DFT results

crystal & space group & functional & color coordinate L* & a* coordinate in CIELAB color space & colour coordinate b* & chroma C* \\
\hline
rhombohedral Au2PdBa & R-3m, #166 & r2SCAN & 74 & 2 & 2 & 2 \\
tetragonal Rh2MnO6 & P42/mnm, #136 & r2SCAN+U & 64 & 3 & 1 & 3 \\
tetragonal ordered Ba0.5Ca2.5Zn2 & P4/mmm, #123 & r2SCAN & 82 & -4 & 4 & 5 \\
HfPdAg & Cmcm & r2SCAN & 72 & -2 & 0.00 & 2 \\
orthorhombic Au3Y2Si & Pmm2, #25 & r2SCAN & 77 & 0.00 & 12 & 12 \\
trigonal Zn2Au2ZrSc & P-3m1, #164 & r2SCAN & 78 & 1 & 0.00 & 1 \\
monoclinic Hf5InS8 & C2/m, #12 & r2SCAN & 54 & 8 & -4 & 9 \\
YGeSi & Cmcm & r2SCAN & 76 & 3 & 1 & 3 \\
AgSnTeS4 & Imma & r2SCAN & 68 & -1 & -7 & 7 \\
ScTl & P4/mmm & r2SCAN & 78 & -1 & 1 & 2 \\
trigonal Cu2EuBaSb2 & P-3m1, #164 & r2SCAN+rVV10 & 76 & -4 & 9 & 10 \\
NbPd2Ag & P4/mmm & r2SCAN & 79 & 2 & 5 & 5 \\
cubic IrKCl6 & F-43m, #216 & r2SCAN+rVV10 & 28 & 4 & -16 & 16 \\
tetragonal In2Mg2Ac & I4/mmm, #139 & r2SCAN & 79 & 1 & 3 & 3 \\
rhombohedral Cu9Sc2Y & R-3m, #166 & r2SCAN & 81 & 0.00 & 10 & 10 \\
tetragonal GaIn4Hf2 & P4/mbm, #127 & r2SCAN & 78 & -1 & 0.00 & 1 \\